Task: estimate the r2SCAN result for MgCd3S4 (magnesium cadmium sulfide) [P-43m].
Answer: ρ 4.12 g cm⁻³, E_hull (compound itself excluded from the hull) 11 meV/atom and cohesive energy per atom 3.11 eV/atom

Q: What does HSEsol give for MgP4 (magnesium tetraphosphide) [P2_1/c]?
A: The calculated VBM–CBM gap is 1.1 eV.

Task: estimate the HISS result for low-pressure magnesium boron nitride.
Answer: calculated bandgap energy Eg from HISS 3.12 eV and calculated HISS minimum direct gap minus fundamental gap 0.00 eV

Q: What does HSE06 give for HgCd4Te5 [R3m]?
A: The magnetization M is 0.0 Bohr magnetons per atom.

Q: What does r2SCAN give for Cu2ZnSiSe4 [I-42m]?
A: The ρ is 5.27 g cm⁻³, the E_hull (compound itself excluded from the hull) is 6 meV/atom and the cohesive energy per atom is 3.49 eV/atom.
Experimentally, Cu2ZnSiSe4 (Pmn21) has a density of 5.25 g/cm³.

Task: estimate the r2SCAN+rVV10 result for BiTeI (bismuth telluroiodide) [P3m1].
Answer: magnetization M 0.0 Bohr magnetons per atom

Q: What does r2SCAN+rVV10 give for 3C-silicon carbide(110) surface [F-43m]?
A: The ionization potential (IP) is 5.7 eV.
Experimentally, SiC (cubic, F-43m) has an ionisation energy of 7 eV (photoemission threshold).

Task: estimate the r2SCAN+rVV10 result for KAlTe2 (potassium aluminum telluride) [I4/mcm].
Answer: G 16 GPa and Young's modulus of elasticity 39 GPa

Task: estimate the OFR2 result for V3Mn2Ru intermetallic [P4/mmm].
Answer: magnetization M 0.0 Bohr magnetons per atom

Task: estimate the evGW0 result for Ga2AlTe3 (gallium aluminum telluride) [C2/m].
Answer: calculated VBM–CBM gap 2.5 eV

Q: What does r2SCAN give for Cs2SiSe4 [C2/m]?
A: The 1/α at 30.4 nm (TDDFT) is 172.0 nm, the 1/α at 58.4 nm (TDDFT) is 16.6 nm, the TD-DFT reflectivity R at λ = 30.4 nm is 0.21 % and the TD-DFT reflectivity R at λ = 58.4 nm is 7.2 %.

Task: estimate the HSE06 result for Cu2ZnSnTe2Se2 [C2].
Answer: calculated minimum direct band gap 0.67 eV, ρ 5.76 g cm⁻³ and E_hull (compound itself excluded from the hull) 21 meV/atom

Q: What does r2SCAN give for AcSiS3(100) surface [P2_1/c]?
A: The γ_surf is 0.5 J m⁻².

Q: What does r2SCAN give for LaNi2Al3 intermetallic [P6/mmm]?
A: The formation enthalpy is -0.6 eV/atom.

Task: estimate the r2SCAN with independent particles and HSE06's gap result for SbSe2 [C2/m] (gap: HSE06, wavelength: 589, thickness: 500).
Answer: polarization anisotropy of the absorption onset 0.34 eV, absorption coefficient at 589 nm 18.33 per μm, theoretical maximum solar cell efficiency for a film 500 nm thick 27.1 % and high-frequency dielectric constant ε∞ in the independent-particle approximation 12.55

Q: What does r2SCAN+rVV10 give for AlSe (aluminum monoselenide) [R3m]?
A: The a-axis lattice thermal conductivity at 300 K (r2SCAN, phonon BTE) is 35.03 W/m·K, the r2SCAN lattice thermal conductivity κL in the b direction at 300 K from the phonon Boltzmann equation is 35.03 W/m·K, the lattice thermal conductivity κL in the c direction at 300 K from the phonon BTE with the r2SCAN functional is 1.92 W/m·K, the κ-weighted median phonon MFP (r2SCAN, BTE, 300 K) is 97.1 nm, the r2SCAN-BTE orientationally averaged lattice thermal conductivity at 300 K in the isotopically pure limit is 27.33 W/m·K and the relative weight of four-phonon processes in the scattering of heat-conducting phonons at 300 K (r2SCAN Boltzmann transport) is 10.1 %.

Q: What does Meep, on r2SCAN give for CaPtSn [Pnma]?
A: The photomask dense-line image contrast is 95.3 % and the mask-induced best-focus difference between two pitches is 8.4 nm.

Task: estimate the r2SCAN result for the (100) surface of Ag2CdSiO4 [I-4].
Answer: γ_surf 0.6 J m⁻²

Q: What does r2SCAN give for Fe2PdAl2B2 (iron palladium aluminum boride) [Cmmm]?
A: The formation enthalpy is -0.5 eV/atom.

Task: estimate the r2SCAN result for the (101) surface of Cu2GaAlSe4 (copper gallium aluminum selenide) [I-4].
Answer: γ_surf 0.5 J m⁻²

Q: What does r2SCAN give for CoZn3 intermetallic [I4/mmm]?
A: The formation enthalpy is 0.0 eV/atom.

Task: estimate the r2SCANh result for MgHgO2 (magnesium mercury oxide) [R-3m].
Answer: formation enthalpy -1.7 eV/atom

Task: estimate the phonons alone in r2SCAN, at 300 K result for La3Mg7Tl4 intermetallic [C2/m].
Answer: r2SCAN electron mean free path at 300 K 5.8 nm

Task: estimate the isotropic Eliashberg theory in r2SCAN result for Pt7CdSi2 (platinum cadmium silicide) [I4/mmm].
Answer: r2SCAN-based critical temperature within the isotropic Migdal–Eliashberg formalism 0.0 K